{"formula": "MnCuPt8Pd6", "sg": "Cmmm, orthorhombic", "xc": "DFT (PBEsol)", "mean nearest-neighbour (NN) distance of copper for a coordination number of 12 [Å]": 2.713}